Crystal & Case & Functional & Remark & Result \\
\hline
tetragonal (P42/nmc) phase of Hf$_{0.5}$Zr$_{0.5}$O$_2$ doped with Sr on 3.12% of cation sites, with 1.56% of the O sites vacant for charge compensation & in-plane lattice fixed to the polar phase's (001) plane at +1% biaxial strain, most stable orientation of this phase, one Zr$_{16}$Hf$_{15}$SrO$_{63}$ special quasirandom structure & HSE06 on r2SCAN+rVV10 geometries & the same calculation in r2SCAN+rVV10 missed its lab check; the tetragonal cell is distorted, and is tetragonal only on average & energy difference from the polar Pca2_1 film, E − E$_{film}$(Pca2_1) 25.5 meV per formula unit \\
HfO$_2$(001) (monoclinic, hydroxylated, bridging OH at 7.6 nm⁻²) & surface Hf atom (bonded to 6 O, and to N of the adsorbate; 1.0 Å below the adsorbate-free surface's top heavy atom) beside intact adsorbed HfCp(NMe2)3, surface coverage 0.95 nm⁻² & HSE06 ΔSCF on r2SCAN+rVV10 geometries & its lab check passed, but had no case like this; partly dissociated, with a bond stretched by over 18%; at best metastable, as a reacted form is lower; less sure for a transition metal in a compound & Hf 4f7/2 core-level shift with respect to the substrate line 0.07 eV \\